Computed values

Crystal & Symmetry & Theory & Heat of formation [eV per atom] \\
\hline
lead tin oxide PbSn$_{3}$O$_{4}$ & Cm & rev-vdW-DF2 & -1.31 \\